DFT results

a-InGaZnO4 obtained at a quenching rate of 270 K ps⁻¹, In atom (bonded to 6 O; 3.56 Å from the defect) at an O vacancy (charge 0; the missing O was bonded to 2 In and 1 Ga; nearest metals Ga at 1.1 Å, In at 2.0 Å, In at 3.0 Å, Zn at 3.2 Å and In at 3.6 Å) by r²SCAN (remark: not checked against measurements; a learned potential made the glass; includes a lasting rearrangement of the glass; with the core hole its sign may differ) -> ΔEB(In 1s, initial state) with respect to the pristine-film In average -0.06 eV, initial-state In 1s core-level binding energy shift relative to the same atom in the defect-free structure -0.14 eV